DFT results

r²SCAN run on amorphous InGaZnO4 quenched at 270 K/ps, O atom (bonded to 1 In, 2 Ga and 1 Zn; 2.53 Å from the defect) at an O vacancy with one H 4.0 Å away (charge +1; as H on metal; the missing O was bonded to 1 In and 2 Zn; the metals nearest to the vacant site are Zn at 1.8 Å, In at 2.2 Å, Zn at 2.3 Å, In at 2.8 Å and Ga at 3.1 Å) (remark: not checked against measurements; a learned potential made the glass; includes a lasting rearrangement of the glass; without the cell's charged background, about 0.2 eV higher per unit of positive charge; with the core hole its sign may differ) finished: initial-state O 1s binding-energy shift (relative to its element's mean in the defect-free film) = 0.12 eV, initial-state O 1s binding-energy shift (relative to the same atom without the defect) = -0.21 eV
r²SCAN run on amorphous ternary oxide containing gallium and zinc in a mole ratio of 1 to 1, Ga atom (bonded to 4 O; to 5 O without the defect; 2.16 Å from the defect) at an O vacancy (charge 0; the missing O was bonded to 1 Ga and 3 Zn; nearest metals Zn at 1.6 Å, Zn at 1.6 Å, Zn at 1.9 Å, Ga at 2.2 Å and Ga at 3.2 Å) (remark: such values missed their lab check; a learned potential made the glass) finished: quadrupole coupling C_Q of ⁷¹Ga = 23.2 MHz, field-gradient asymmetry η = 0.83